La2Zn in Cmcm | r²SCAN | 5d-projected local density of states at the Fermi level per eV per lanthanum atom 1.17 | 4f-projected local density of states at the Fermi level per eV per lanthanum atom 0.11 | 3d-projected local density of states at the Fermi level per eV per zinc atom 0.017
BaIr2Ge2 in Fddd | r²SCAN | small-sphere absorption in water over the 400–700 nm range 15 μm²/μm³ | small-sphere absorption in water over the 700–1350 nm range 9.1 μm²/μm³